Simulation summary

Q: What does EAM (force field) give for Zr4FeNi [I422] (remark: doubtful: it relaxed to a cell whose proportions differ from the given one's by over 8%)?
A: The C44 is 53.54 GPa and the Poisson's ratio (Voigt–Reuss–Hill average) is 0.365.

Q: What does PET-OMat-S (machine-learned potential) give for MnCoZn2 [I4/mmm]?
A: The C44 is 89.49 GPa and the Poisson's ratio (Voigt–Reuss–Hill average) is 0.327.

Q: What does MACE-MPA-0 (machine-learned potential) give for CoNiPt6 [I4/mmm]?
A: The C44 is 92.84 GPa, the Poisson's ratio (Voigt–Reuss–Hill average) is 0.359, the polycrystalline P-wave velocity is 4.429 km s⁻¹, the transverse acoustic velocity v_T in polycrystalline form is 2.074 km s⁻¹ and the Debye temperature Θ_D from the average sound velocity is 284.2 K.

Task: estimate the EAM (force field) result for Ni7Ag2 [P-62m] (on the lattice of Ni7Cu2).
Answer: C44 9.84 GPa, Poisson's ratio (Voigt–Reuss–Hill average) 0.425, polycrystalline P-wave velocity 4.965 km s⁻¹, transverse acoustic velocity v_T in polycrystalline form 1.794 km s⁻¹ and Debye temperature Θ_D from the average sound velocity 269.9 K